r²SCAN+U run on lead zinc vanadate hydroxide (PbZnVO4(OH)) (space group P212121) finished: energy of formation = -1.88 eV/atom
r²SCAN run on V5Se4 (space group I4/m), no spin finished: energy of formation = -0.73 eV/atom
r²SCAN+rVV10 run on Ta8Ir (space group I4/mmm) finished: energy of formation = -0.22 eV/atom
r²SCAN run on Ca2Cu7Al3 (space group P2/m) finished: energy of formation = -0.26 eV/atom
r²SCAN run on Ag2CO3 (space group P21/m) finished: energy of formation = -0.85 eV/atom; vs observed: formation enthalpy = -119.5 kcal/mol, or -0.8637 eV/atom (298 K)
r²SCAN run on Ti3W13 (space group R-3m) finished: energy of formation = -0.08 eV/atom
r²SCAN run on Sc4Ga2O (space group I4/mmm) finished: energy of formation = -1.34 eV/atom
r²SCAN run on Y2NiZnSi2 (space group P-6m2) finished: energy of formation = -0.76 eV/atom
r²SCAN run on Na3Sn5 (space group I4/mmm) finished: energy of formation = -0.13 eV/atom
r²SCAN+rVV10 run on BaPdIn3 (space group I4mm) finished: energy of formation = -0.62 eV/atom
r²SCANh run on wolframite indium orthotantalate (space group P2/c) finished: energy of formation = -2.65 eV/atom
HSE06 run on Al4SnO8 (space group C2/m) finished: energy of formation = -2.78 eV/atom
r²SCAN run on ScZr3N4 (space group Pm-3m) finished: energy of formation = -2.02 eV/atom
r²SCAN run on Ti2NbAl5 (space group I4/mmm) finished: energy of formation = -0.43 eV/atom
r²SCAN+rVV10 run on LiInTeS (space group I212121) finished: energy of formation = -0.91 eV/atom
r²SCAN+rVV10 run on Mg2Ti3O8 (space group P31c) finished: energy of formation = -3.26 eV/atom